## HfZr$_2$TiO$_8$ [C222], C222 ordered phase, 50% dissimilar pairs
PBE0 results
remark: doubtful: it includes the strain energy of another functional's geometry
energy relative to the C222 order with 100% unlike pairs: 0.515 meV/atom